Calculated properties

crystal	space group	functional	result
tetragonal La₂AuAl₇	P4̄m2, No. 115	DFT-r2SCAN	absolute value of eQV_zz/h at the gold nucleus 177 MHz; maximum gold nuclear quadrupole resonance (NQR) frequency 88.5 MHz
triclinic Cs₂HgZn₂H₆	P1̄, No. 2	DFT-r2SCAN	absolute value of eQV_zz/h at the mercury nucleus 49.3 MHz; maximum mercury nuclear quadrupole resonance (NQR) frequency 26.6 MHz
BaIrSn2Ge	I4mm	DFT-r2SCAN	absolute value of eQV_zz/h at the iridium nucleus 35.0 MHz; maximum iridium nuclear quadrupole resonance (NQR) frequency 17.5 MHz
trigonal KIrZnH₆	P312, No. 149	DFT-r2SCAN	absolute value of eQV_zz/h at the iridium nucleus 71.4 MHz; maximum iridium nuclear quadrupole resonance (NQR) frequency 35.7 MHz
tetragonal KAuF₄ (potassium tetrafluoroaurate)	I4/mcm, No. 140	DFT-r2SCAN	absolute value of eQV_zz/h at the gold nucleus 242 MHz; maximum gold nuclear quadrupole resonance (NQR) frequency 121 MHz
Ba6RhPd	P-31c	DFT-r2SCAN	absolute value of eQV_zz/h at the palladium nucleus 5.03 MHz; maximum palladium nuclear quadrupole resonance (NQR) frequency 1.51 MHz
tetragonal Ba₂AuAl₄Si₃	P4̄m2, No. 115	DFT-r2SCAN	absolute value of eQV_zz/h at the gold nucleus 328 MHz; maximum gold nuclear quadrupole resonance (NQR) frequency 164 MHz
hexagonal NbAu₂	P6/mmm, No. 191	DFT-r2SCAN	absolute value of eQV_zz/h at the gold nucleus 154 MHz; maximum gold nuclear quadrupole resonance (NQR) frequency 76.9 MHz